Calculated properties

Within HSE06, Y3GaAlN5 [R3m] is found to have a formation energy of -1.1 eV per atom.
YCuZnAl2 [I4mm] was studied in r²SCAN, where its formation energy equals -0.5 eV per atom.